MgAlCrO₄ spinel [#74] by r2SCAN+U -> formation energy -2.98 eV/atom
La₃AlPo₆ [#36] by r²SCAN -> formation energy -1.23 eV/atom
Li2Ta2TeO9 [R3c] by HSE -> calculated band gap 4.73 eV
lead platinum sulfide PbPtS₃ [#62], (103) surface by r2SCAN+rVV10 -> γ_surf 0.53 J/m^2
Ba₆NiIn₂ intermetallic [#14] by r²SCAN -> formation energy -0.23 eV/atom
Mn₂Co₄GeSi [#123] by r²SCAN -> total magnetic moment per atom 1.25 μB per atom
Li₂InBi intermetallic [#225] by r2SCAN+rVV10 -> total magnetic moment per atom 0.00 μB per atom
LiAlSiS₄ [#23] by r²SCAN -> bulk elastic modulus 16 GPa